rev-vdW-DF2 run on Ti(NH2)CpCl3 adsorbed on N/Ti-terminated TiN(100) finished: minimum adsorbate–surface Cl–Ti distance = 2.52 Å, minimum adsorbate–surface N–Ti distance = 2.20 Å, longest Ti-C bond length in the adsorbate = 2.41 Å, carbon–carbon bond length in the adsorbate = 1.42 Å, longest Ti-Cl bond length in the adsorbate = 2.49 Å, intra-adsorbate Ti–N bond length = 2.11 Å